First-principles data

Within r2SCAN meta-GGA, an In2Te3(0001) slab in R-3c (6.7 Å thick film) is found to have a mean distance to the nearest neighbour of 2.800 Å, a distance between the film's outermost nuclei of 3.678 Å and a shortest distance between two atoms of 2.746 Å. Se at the Te position (Se_{Te}) in Zr3Te in P4/mmm (1 out of 8) was studied in r2SCAN meta-GGA, where its substitution energy equals -0.22 eV. Within DFT-LDA, Au4Ag2Cd3 in C2/m (remark: doubtful: it includes the strain energy of another functional's geometry) is found to have a formation energy of -0.07 eV/atom. Within GGA-PBEsol, Cu2GeSeTe2 in Cmc21 (remark: doubtful: it relaxed to a cell whose proportions differ from the given one's by over 8%) is found to have a density of states within about 0.4 eV of the Fermi level of 0.314 states/eV per atom. A 2D slab of beta-H2CoO2 (2-layer) was studied in rev-vdW-DF2, where its density of states within about 0.2 eV of the Fermi level equals 0.884 states/eV per atom, its spin polarisation near the Fermi level equals -99.85 % and its largest spin moment on one atom equals 2.608 μB. A neutral vacancy on the Sr sublattice (V_{Sr}) in Sr2InTaO6 in C2/m (relative to the pure elements, supercell of 30 atoms) was studied in PET-OMat-S (machine-learned potential), where its formation energy equals 8.51 eV. Within SevenNet-0 (machine-learned potential), an Au3Cu(11-20) slab in R-3m (5.7 Å thick film) is found to have a surface energy of 1.00 J/m2. Within r2SCAN meta-GGA, B at the C position (B_{C}) in CdCN2 in R-3m (1 out of 16) is found to have a substitution energy of 0.38 eV.